Crystal & Case & Functional & Remark & Quadrupole coupling C_Q of ¹⁷O [MHz] & Field-gradient asymmetry η \\
\hline
InGaZnO$_{4}$ quenched into the amorphous state at 3 K ps⁻¹ & O atom (bonded to 4 In; 3.59 Å from the defect) at an O vacancy holding two H (charge +2; as one H on metal and a hydroxyl; the missing O was bonded to 1 In, 1 Ga and 2 Zn; nearest metals Ga at 1.9 Å, Zn at 2.1 Å, Zn at 2.5 Å, In at 2.6 Å and Ga at 3.5 Å) & r2SCAN & such values missed their lab check; a learned potential made the glass; includes a lasting rearrangement of the glass & 1.67 & 0.18 \\